{"compound": "GeSSe", "system": "sheet", "method": "r2SCAN+D3(BJ)-ATM", "ionization potential [eV]": 6.1}